Computed values

| formula | symmetry | case | functional | remark | result |
|---|---|---|---|---|---|
| Pb₃Si₅ | R3m | - | PET-OMAD-S (machine-learned potential) | - | elastic constant C44 21.03 GPa |
| GaAlPSb | I-4m2 | - | PET-OMAD-S (machine-learned potential) | - | volume 24.2 Å³ per atom |
| HfZr₂TiO₈ | I-4 | [001] axis strained by +3%, remaining dimensions unchanged | revTPSS | - | hole mass (harmonic mean over directions) 1.605 m_e |
| Pb₂SSe | R-3m | - | optB88-vdW | - | energy of formation -0.69 eV per atom |
| Fe₃Ni₃AlSb | Amm2 | -1.5% biaxial strain parallel to (001) | SevenNet-l3i5 (machine-learned potential) | - | energy relative to the unstrained cell 3.548 meV/atom; mean in-plane stress, positive in tension -3.082 GPa |
| Al₃In | Pm-3m | +1.5% biaxial strain parallel to (111) | LDA | without LO-TO splitting | top optical phonon 249 cm⁻¹ |
| Li₂CdSn | P-6m2 | - | LDA | - | calculated band gap 0.00 eV |
| zinc-blende GaBi | F-43m | - | r²SCAN | - | density of states within about 0.2 eV of the Fermi level 0.054 states/eV per atom |
| Na₂Ti₄Cr₂O₁₃ | C2/m | - | PBE+U | - | largest spin moment on one atom 2.380 μB |
| spinel Y₂CdS₄ | Fd-3m | - | HSE06@PBE | - | calculated band gap 2.14 eV |
| CdZn₂O₃ | Cm | applied [100]–[010] shear of +1.5% | PBE0@PBE | - | calculated smallest direct gap 2.519 eV |
| Na₂TaNbO₆ | C2/c | - | PW91 | doubtful | mean electron mass 2.68 electron masses |
| HfTaSnS6 | P3m1 | at 4 GPa | LDA | - | density of states within about 0.2 eV of the Fermi level 0.250 states/eV per atom |
| B2 TiNi | Pm-3m | at 7.5 GPa | PBEsol | - | density of states within about 0.2 eV of the Fermi level 1.319 states/eV per atom; mean Fermi velocity 3.587 10⁵ m/s; enthalpy relative to the P-6m2 structure -261.3 meV/atom |
| Sn3Ge3N8 | Pm | -2.25% biaxial strain in the (001) plane | PET-OMat-S (machine-learned potential) | - | energy relative to the unstrained cell 7.800 meV/atom; mean in-plane stress, positive in tension -3.969 GPa |
| Sn₃GeSi₃ | Cm | applied [001]–[010] shear of +2.25% | r²SCAN | doubtful: the gap is so narrow that the bands may be crossed or inverted | calculated band gap 0.10 eV |